Simulation summary

## HfOF₂ in the amorphous phase, ligand transfer F* + Hhfac → hfac* + HF, which hands hfac to a top Hf atom (originally bonded to 6 F), in-plane supercell area: 1.39 nm2
rev-vdW-DF2//r2SCAN+rVV10 results
remark: not checked against measurements; one site of one small amorphous model
binding energy of the reactant on the surface before reaction (negative if bound): -1.42 eV
overall reaction energy, separated reactants to separated products: 0.10 eV
energy change from the separated reactants to the products as adsorbed, desorption not included: -0.32 eV
ΔE_des of the gaseous product: 0.43 eV
E_rxn for the most stable form of the surface found, isolated reactants to isolated products: -0.14 eV

## [BiF₄(H₂O)]⁻ + F⁻ = [BiF₅]²⁻ + H₂O (aqueous)
r2SCAN-D4/SMD//B3LYP-D4 with no outer waters results
remark: the same calculation in ωB97M-V/SMD missed its lab check; the method's mean absolute error on like measurements is 8.8 log units
log10 K_assoc at T = 25 °C: 9.6

## Cl on the Al site at the coincidence interface between RhAl(110) and O-terminated α-quartz SiO2(0001), one solute atom per 1.25 nm², matched at 10:6 surface cells, rotated by 0°, SiO2 strained by 0.9% and -1.1%
PBEsol results
remark: the same calculation in r2SCAN missed its lab check; an idealized interface, with no sites tried inside the SiO2; the partner has distorted; a lower structure may exist; a lower, rearranged form isn't counted; the conductor would break within itself first; the fracture surfaces are metastable; the bare oxygen-rich face may have a lower form
Rice-Wang ΔW_sep per solute, solute retained on the cleaved RhAl surface (< 0 embrittling): -3.86 eV

## organosilica glass (SiCOH) with Si:CH3 = 3:2 (model composition Si₂₇C₁₈O₄₅H₅₄), reaction Si-CH3 + NH3 → Si-NH2 + CH4 of one molecule with one Si-CH3 bond, attack on Si bonded to 3 O and 1 C, cleaving one typical 1.83 Å bond to C that carries 3 H and 1 Si, at 108°, 111° and 113° to that bond
PBE0-D3(BJ) on r2SCAN+rVV10 geometries results
remark: the glass is a bond-switching model
computed Eg(Γ) before the molecule arrives: 7.97 eV
computed Eg(Γ) of the cell in the reactant complex: 6.86 eV
computed transition-state band gap at Γ: 6.74 eV
computed band gap Eg of the simulation cell (Γ point, product): 7.10 eV

## gaseous Nb(NtBu)(NEt2)3, name: (tert-butylimido)tris(diethylamido)niobium (TBTDEN)
ωB97M-V//ωB97X-D3(BJ) results
N 2p character of the orbital vacated on vertical ionization: 78 %
H 1s character of the orbital vacated on vertical ionization: 10 %
C 2p character of the orbital vacated on vertical ionization: 8 %
root-mean-square (RMS) radius of the orbital from which the electron is removed in vertical ionization: 2.5 Å

## interstitial H in amorphous In-Zn oxide (In:Zn = 1:3), 153-atom sample no. 1
r2SCAN + transition-state theory results
remark: a learned potential made the glass; not checked against measurements
D(H⁺)/D(D⁺) at 100 °C: 1.8
D(H⁺)/D(D⁺) at 200 °C: 1.7
D(H⁺)/D(D⁺) at 300 °C: 1.6
D(H⁺)/D(D⁺) at 400 °C: 1.5

## O in place of one Rh atom 0.8 Å below the Si-terminated MnP-type RhSi(011) surface, axes b < a < c, O relaxes off the site
r2SCAN+rVV10 on rescaled rev-vdW-DF2 geometries results
remark: the same calculation in rev-vdW-DF2 missed its lab check on pure metals
substitutional formation energy E_f (μ_O from gaseous H₂O minus H₂, μ_Rh from bulk solid Rh): 1.81 eV
impurity segregation energy, E(this site) − E(same site type 3.3 Å deep): -0.84 eV

## amorphous SiO₂ with 4.1 OH/nm², reaction [CHO2]* + HfCl4 → Cl* + [CHO2]HfCl3 at a full inhibitor layer of HCOOH (bound by HCOOH + OH* → CHO2* + H2O; 4.1 per nm²), in-plane cell area 1.45 nm², pressure of the gas 10 Pa
transition-state theory on optB88-vdW//r2SCAN+rVV10 results
remark: not checked against measurements; one patch of a glass that a learned potential made; the slab has a lower form; with estimated vibrations
Arrhenius activation energy of the gaseous product's desorption step, 250 °C: 1.10 eV
common logarithm of k_des in s⁻¹ for the volatile product at 250 °C: 8.3